Simulation summary

VMo9As8 in P4/m; DFT (PBEsol); density ρ 8.53 g/cc; energy relative to competing phases -12 meV per atom; density of states at the Fermi energy 0.44 per eV per atom
Mg-Mn-In compound Mg14MnIn in P-6m2; r2SCAN meta-GGA; E_form -0.01 eV atom⁻¹